crystal & symmetry & case & method & remark & result \\
\hline
Ni(dmap)2 adsorbed on Ni/Si-terminated NiSi(010) (axes b < a < c) & - & dmap: 1-dimethylamino-2-propoxide & rev-vdW-DF2 & some starts fell apart, so it may be short-lived & shortest Ni-Si distance (adsorbate Ni, surface Si) 2.27 Å; shortest bond between an Ni atom of the adsorbate and an Ni atom of the surface 2.71 Å; shortest O-Si distance (adsorbate O, surface Si) 1.77 Å; longest C-C bond length in the adsorbate 1.53 Å; longest Ni–O bond in the adsorbed species 2.00 Å; length of the C–O bond in the adsorbed state 1.46 Å \\
NiSi2 & Fm-3m & added Si atom, having taken the site of one Ni, which it pushed off & PBEsol + defect scattering theory & not checked against measurements; the real crystal may never be dilute in its defects; less reliable, as a host atom has left its site; another form may be the real one & dilute-limit defect resistivity per at.% 23.8 μΩ cm per at.% \\
β-silicon nitride & P6_3/m, No. 176 & Bi-for-Si substitution (BiSi), charge -2, spin 1/2, about Cs symmetry, nucleus: N with 2 Si at 1.67 Å and 1 Bi at 2.17 Å, 2.17 Å from the atom with the most spin & HSE06 & - & nitrogen-14 hyperfine interaction tensor eigenvalue closest to zero 1.07 MHz; nitrogen-14 hyperfine interaction tensor eigenvalue with the middle absolute value -1.87 MHz; largest-magnitude principal value of the ¹⁴N hyperfine tensor -3.10 MHz; core-polarization correction to the ¹⁴N Fermi-contact hyperfine coupling -0.06 MHz \\
3C-SiC & F-43m & Pt on Si's site, 3C polytype, charge +1, spin 1/2, about C1 symmetry, nucleus: Si with 4 C at 1.86 to 1.88 Å, 3.12 Å from the atom with the most spin & r²SCAN on HSE06 geometries & - & Voronoi atomic spin population ρ 0.015 electrons \\
hydroxyl-covered monoclinic HfO2(001) with a bridging OH density of 7.6 × 10¹⁴ cm⁻² & - & C atom (bonded to H, 2 C and Hf, and to Hf of the surface) of intact adsorbed HfCp(NMe2)3, coverage 0.95 per nm² & r²SCAN ΔSCF on r²SCAN+rVV10 geometries & not checked against measurements; partly dissociated, with a bond stretched by over 18%; at best metastable, as a reacted form is lower & carbon 1s core-electron binding energy shift (ΔCEBE) relative to C bonded to H, 2 C and Hf in tris(dimethylamino)cyclopentadienyl hafnium vapor -1.24 eV; initial-state part of the C 1s shift (relative to C bonded to H, 2 C and Hf in gaseous HfCp(NMe2)3) -0.04 eV; final-state part of the C 1s core-level shift relative to C bonded to H, 2 C and Hf in gas-phase HfCp(NMe2)3 -1.20 eV \\
wurtzite aluminum nitride & - & complex formed by a Si-for-Al substitution and a Ge-for-Al substitution (SiAl–GeAl), charge -1, spin 1/2, about Cs symmetry, nucleus: N with 1 Si at 1.68 Å and 2 Al at 1.84 Å, 2.62 Å from the atom with the most spin & PBEsol on HSE06 geometries & this charge is never the stable one & a_iso(¹⁴N) 29.5 MHz; ¹⁴N dipolar HFCC A_dip (A∥ = A_iso + 2A_dip) 3.43 MHz; ¹⁴N NQCC 0.84 MHz; Voronoi atomic spin population ρ 0.084 electrons \\
zirconium nitride & Fm-3m, No. 225 & under a constant hydrostatic pressure of 8 GPa, in tension along [100], other stresses relaxed, stress and strain counted from the hydrostatic state & r²SCAN & - & true axial stress σt under 1% tensile strain 5.40 GPa; true axial stress σt under 2.5% tensile strain 12.6 GPa; true axial stress σt under 5% tensile strain 22.2 GPa; true axial stress σt under 7.5% tensile strain 29.2 GPa \\
reactant complex of the gas-phase protolysis Sc(MeCp)3 + HCOOH → Sc(HCOO)(MeCp)2 + MeCpH & - & singlet; MeCpH: 1-methylcyclopentadiene & ωB97X-D3(BJ) & - & d(Sc–C) for the bond broken by the reaction 2.42 Å; Mayer bond order (MBO) of the Sc–C bond cleaved during the reaction 0.78; d(H–O) for the bond broken by the reaction 1.02 Å; Mayer bond order (MBO) of the H–O bond cleaved during the reaction 0.78; d(Sc–O) for the bond formed by the reaction 2.17 Å; Mayer bond order of the new Sc–O bond made by the reaction 0.31 \\